| Compound | System | Theory | Remark | Result |
|---|---|---|---|---|
| amorphous In-Ga-Zn oxide (In:Ga:Zn = 1:4:1) | Ga atom (bonded to 4 O; 3.28 Å from the defect) at an O vacancy holding one H (charge +1; as H on metal; the missing O was bonded to 1 In, 1 Ga and 1 Zn; nearest metals Ga at 1.9 Å, In at 2.2 Å, Zn at 2.2 Å, Ga at 3.4 Å and Ga at 3.6 Å) | HSE06 on r²SCAN geometries | such values missed their lab check; a learned potential made the glass | ⁷¹Ga quadrupolar coupling constant C_Q 18.0 MHz |
| amorphous GaZnO_x (Ga/Zn = 5/1) | Ga atom (bonded to 5 O; 3.16 Å from the defect) at an O vacancy holding one H (charge -1; as H on metal; the missing O was bonded to 3 Ga; nearest metals Ga at 1.6 Å, Ga at 1.7 Å, Ga at 2.1 Å, Ga at 3.2 Å and Ga at 3.6 Å) | HSE06 on r²SCAN geometries | such values missed their lab check; a learned potential made the glass; metals trap two of the electrons | ⁷¹Ga quadrupolar coupling constant C_Q 16.2 MHz |
| amorphous GaZnO_x (Ga/Zn = 2/1) | Ga atom (bonded to 4 O; to 5 O without the defect; 3.90 Å from the defect) at interstitial H (charge -1; as a hydroxyl; nearest metals Ga at 2.4 Å, Ga at 2.4 Å, Ga at 2.7 Å, Zn at 2.8 Å and Ga at 3.1 Å) | DFT (r2SCAN) | such values missed their lab check; a learned potential made the glass; metals trap two of the electrons; includes a lasting rearrangement of the glass; the sign means little, as η is near 1 | ⁷¹Ga quadrupolar coupling constant C_Q 10.8 MHz; η<sub>Q</sub> 0.98 |
| amorphous indium gallium zinc oxide with an atomic ratio of In:Ga:Zn = 1:3:6 | Ga atom (bonded to 4 O; 2.76 Å from the defect) at an O vacancy (charge +2; the missing O was bonded to 1 Ga and 3 Zn; nearest metals Zn at 2.3 Å, Zn at 2.5 Å, Zn at 2.6 Å, Ga at 2.8 Å and Zn at 3.2 Å) | LAK on r²SCAN geometries | such values missed their lab check; a learned potential made the glass; includes a lasting rearrangement of the glass | ⁷¹Ga quadrupolar coupling constant C_Q -19.5 MHz |
| amorphous InGaO_x (In/Ga = 1/5) | Ga atom (bonded to 5 O; 3.86 Å from the defect) at an O vacancy (charge 0; the missing O was bonded to 1 In and 2 Ga; nearest metals Ga at 1.4 Å, In at 2.0 Å, Ga at 2.7 Å, Ga at 2.9 Å and Ga at 3.3 Å) | HSE06 on r²SCAN geometries | such values missed their lab check; a learned potential made the glass | ⁷¹Ga quadrupolar coupling constant C_Q -7.4 MHz |
| amorphous indium gallium zinc oxide with an atomic ratio of In:Ga:Zn = 1:3:2 | Ga atom (bonded to 4 O; 3.66 Å from the defect) at an O vacancy holding one H (charge +1; as H on metal; the missing O was bonded to 1 Ga and 3 Zn; nearest metals Zn at 1.9 Å, Zn at 1.9 Å, Ga at 2.4 Å, Zn at 3.0 Å and Ga at 3.4 Å) | DFT (r2SCAN) | such values missed their lab check; a learned potential made the glass | ⁷¹Ga quadrupolar coupling constant C_Q -19.7 MHz; η<sub>Q</sub> 0.83 |
| amorphous In-Ga-Zn oxide (In:Ga:Zn = 2:3:1) | Ga atom (bonded to 5 O; 2.61 Å from the defect) at an O vacancy (charge +2; the missing O was bonded to 1 In, 1 Ga and 1 Zn; nearest metals Zn at 2.3 Å, In at 2.4 Å, Ga at 2.6 Å, In at 3.0 Å and In at 3.2 Å) | DFT (r2SCAN) | such values missed their lab check; a learned potential made the glass; includes a lasting rearrangement of the glass | ⁷¹Ga quadrupolar coupling constant C_Q -15.7 MHz; η<sub>Q</sub> 0.73 |
| amorphous indium gallium zinc oxide with an atomic ratio of In:Ga:Zn = 3:1:1 | Ga atom (neighbours O at 1.82, 1.82 and 1.91 Å; H at 1.56 Å; nearest metal In at 3.01 Å; 1.56 Å from the defect) at an O vacancy holding one H (charge +1; as H on metal; the missing O was bonded to 2 In, 1 Ga and 1 Zn; nearest metals Ga at 1.7 Å, In at 2.2 Å, In at 2.3 Å, Zn at 2.7 Å and Ga at 3.2 Å) | LAK on r²SCAN geometries | such values missed their lab check; a learned potential made the glass; includes a lasting rearrangement of the glass | ⁷¹Ga quadrupolar coupling constant C_Q 23.8 MHz; η<sub>Q</sub> 0.46 |
| amorphous InGaO_x (In/Ga = 1/2) | Ga atom (bonded to 4 O; 2.44 Å from the defect) at interstitial H (charge -1; as a hydroxyl; nearest metals Ga at 2.4 Å, In at 2.7 Å, Ga at 2.8 Å, Ga at 3.1 Å and Ga at 3.2 Å) | HSE06 on r²SCAN geometries | such values missed their lab check; a learned potential made the glass; metals trap two of the electrons, and in HSE06 such forms are almost never as stable as charge +1; includes a lasting rearrangement of the glass | ⁷¹Ga quadrupolar coupling constant C_Q 12.4 MHz |
| amorphous Ga2O3 | Ga atom (bonded to 4 O; 3.60 Å from the defect) at an O vacancy (charge 0; the missing O was bonded to 3 Ga; nearest metals Ga at 1.4 Å, Ga at 1.6 Å, Ga at 2.3 Å, Ga at 3.1 Å and Ga at 3.6 Å) | HSE06 on r²SCAN geometries | such values missed their lab check; a learned potential made the glass; the sign means little, as η is near 1 | ⁷¹Ga quadrupolar coupling constant C_Q 18.2 MHz |
| amorphous indium gallium zinc oxide with an atomic ratio of In:Ga:Zn = 2:1:1 | Ga atom (bonded to 4 O; 3.58 Å from the defect) at interstitial H (charge +1; as a hydroxyl; nearest metals Ga at 2.4 Å, Ga at 2.6 Å, Ga at 2.8 Å, In at 3.1 Å and Zn at 3.1 Å) | DFT (r2SCAN) | such values missed their lab check; a learned potential made the glass; the sign means little, as η is near 1 | ⁷¹Ga quadrupolar coupling constant C_Q -17.8 MHz; η<sub>Q</sub> 0.93 |
| amorphous indium gallium zinc oxide with an atomic ratio of In:Ga:Zn = 5:1:3 | Ga atom (bonded to 4 O; 3.53 Å from the defect) at interstitial H (charge +1; as a hydroxyl; nearest metals Zn at 2.6 Å, In at 2.6 Å, In at 2.7 Å, In at 2.7 Å and In at 2.8 Å) | HSE06 on r²SCAN geometries | such values missed their lab check; a learned potential made the glass | ⁷¹Ga quadrupolar coupling constant C_Q 7.6 MHz |
| a-InGaZnO<sub>4</sub> (low density, 5.53 g/cc) | Ga atom (bonded to 4 O; 3.00 Å from the defect) at an O vacancy with one H 2.7 Å away (charge -1; as H on metal; the missing O was bonded to 2 In and 1 Zn; the metals nearest to the vacant site are Zn at 1.7 Å, In at 1.7 Å, In at 2.3 Å, Zn at 3.2 Å and In at 3.3 Å) | LAK on r²SCAN geometries | such values missed their lab check; a learned potential made the glass; metals trap two of the electrons, and in HSE06 such forms are almost never as stable as charge +1 | ⁷¹Ga quadrupolar coupling constant C_Q 21.0 MHz |
| amorphous indium gallium zinc oxide with an atomic ratio of In:Ga:Zn = 2:1:2 | Ga atom (bonded to 5 O; 3.90 Å from the defect) at an O vacancy holding two H (charge +2; as one H on metal and a hydroxyl; the missing O was bonded to 2 In and 1 Zn; nearest metals In at 1.8 Å, Zn at 2.5 Å, Zn at 2.7 Å, In at 2.8 Å and Zn at 3.2 Å) | DFT (r2SCAN) | such values missed their lab check; a learned potential made the glass; the structure isn't a minimum in HSE06; includes a lasting rearrangement of the glass | ⁷¹Ga quadrupolar coupling constant C_Q -17.3 MHz; η<sub>Q</sub> 0.08 |
| amorphous GaZnO_x (Ga/Zn = 1/1) | Ga atom (bonded to 5 O; to 4 O without the defect; 3.59 Å from the defect) at an O vacancy holding one H (charge -1; as H on metal; the missing O was bonded to 1 Ga and 2 Zn; nearest metals Ga at 1.7 Å, Zn at 2.0 Å, Zn at 2.3 Å, Zn at 2.8 Å and Ga at 3.6 Å) | HSE06 on r²SCAN geometries | such values missed their lab check; a learned potential made the glass; it may ionize in a larger cell; metals trap two of the electrons | ⁷¹Ga quadrupolar coupling constant C_Q 29.2 MHz |
| amorphous Ga-Zn oxide (Ga:Zn = 1:2) | Ga atom (bonded to 4 O at 1.81 to 1.89 Å), defect-free, quenched sample 3 | r²SCAN with semicore states | such values missed their lab check; a learned potential made the glass | ⁷¹Ga quadrupolar coupling constant C_Q -20.3 MHz |